Calculated properties

With DFT (r2SCAN), we obtain for GaAs (space group F-43m) (under a constant hydrostatic pressure of 8 GPa, in shear on (111) along [11-2], other stresses relaxed, stress and strain counted from the hydrostatic state) a length of the most stretched Ga–As bond at 0% shear strain of 2.383 Å, a length of the most stretched Ga–As bond at 1.4% shear strain of 2.384 Å, a length of the most stretched Ga–As bond at 3.5% shear strain of 2.387 Å, a length of the most stretched Ga–As bond at 7% shear strain of 2.393 Å, a length of the most stretched Ga–As bond at 10.5% shear strain of 2.398 Å and a length of the most stretched Ga–As bond at 14% shear strain of 2.404 Å. Calculations on the etch step Cl2(g) → Cl (on a further Si) + Cl (on a further Si), with the surface's Si-Si and Si-Si and Si-H parted (the first reaction of Cl2 near the Si-Si back bond of (*Si)2SiCl2; once the site has reacted with 1 HCl) on H-terminated Si(111) with one H per top-layer Si atom (1.15 nm² slab cell) with r2SCAN+rVV10 (remark: not checked against measurements) yield an E_ads before reaction (negative = bound) of -0.25 eV and a ΔE_rxn (separated reactants → product) of -1.01 eV.